Simulation summary

When RbMgCdF6 [No. 12] is calculated with r²SCAN, the magnitude of C_Q(Mg) is 12.5 MHz and the maximum magnesium nuclear quadrupole resonance (NQR) frequency is 3.59 MHz. When HfZrFeSi2 [No. 12] is calculated with r²SCAN, the magnitude of C_Q(Zr) is 12.9 MHz, the maximum zirconium nuclear quadrupole resonance (NQR) frequency is 3.58 MHz, the electric field gradient (EFG) V_zz at iron nuclei is 2.74 ×10²¹ V/m² and the iron electric field gradient (EFG) asymmetry parameter is 0.61. We ran r2SCAN+rVV10 on HfNbTe4 [No. 164] and found that its magnitude of C_Q(Nb) is 61.9 MHz and its maximum niobium nuclear quadrupole resonance (NQR) frequency is 10.3 MHz. When C18H19NO [P-1] is calculated with r2SCAN+rVV10, the magnitude of C_Q(N) is 5.08 MHz and the maximum nitrogen nuclear quadrupole resonance (NQR) frequency is 4.80 MHz. When RbCoIrCl6 [C2] is calculated with r2SCAN+U+rVV10, the magnitude of C_Q(Co) is 88.3 MHz and the maximum cobalt nuclear quadrupole resonance (NQR) frequency is 18.9 MHz. When MnNi14Ga [No. 38] is calculated with r²SCAN, the magnitude of C_Q(Ga) is 5.33 MHz and the maximum gallium nuclear quadrupole resonance (NQR) frequency is 2.76 MHz. We ran r²SCAN on BiMn2Se4 [No. 63] and found that its magnitude of C_Q(Mn) is 20.0 MHz and its maximum manganese nuclear quadrupole resonance (NQR) frequency is 5.98 MHz. When LaMgGe2 [No. 141] is calculated with r²SCAN, the magnitude of C_Q(Mg) is 1.14 MHz and the maximum magnesium nuclear quadrupole resonance (NQR) frequency is 0.314 MHz. We ran r²SCAN on Hf4InGaP2 [No. 187] and found that its magnitude of C_Q(Ga) is 53.3 MHz, its maximum gallium nuclear quadrupole resonance (NQR) frequency is 26.6 MHz, its electric field gradient (EFG) V_zz at phosphorus nuclei is 0.69 ×10²¹ V/m² and its phosphorus electric field gradient (EFG) asymmetry parameter is 0.00. When MgMoRu2 [No. 123] is calculated with r²SCAN, the magnitude of C_Q(Mo) is 0.837 MHz, the maximum molybdenum nuclear quadrupole resonance (NQR) frequency is 0.251 MHz, the electric field gradient (EFG) V_zz at ruthenium nuclei is -1.44 ×10²¹ V/m², the ruthenium electric field gradient (EFG) asymmetry parameter is 0.00, the magnitude of C_Q(Ru) is 16.0 MHz and the maximum ruthenium nuclear quadrupole resonance (NQR) frequency is 4.79 MHz. When Li2MnZrS4 [No. 10] is calculated with r²SCAN, the magnitude of C_Q(Zr) is 18.7 MHz and the maximum zirconium nuclear quadrupole resonance (NQR) frequency is 5.59 MHz. We ran r²SCAN on PtVS2 [P63/mmc] and found that its magnitude of C_Q(S) is 6.00 MHz and its maximum sulfur nuclear quadrupole resonance (NQR) frequency is 3.00 MHz.